| Compound | Space group | System | Functional | Remark | Result |
|---|---|---|---|---|---|
| Al5BN3P3 | Cm, monoclinic | - | DFT (r2SCAN) | - | V/N 13.9 Å^3/atom |
| delafossite CuRhO2 | R-3m | +1.5% shear strain between [0001] and [1-100] | DFT (r2SCAN) | doubtful | harmonic mean of the directional hole effective masses 2.101 mₑ |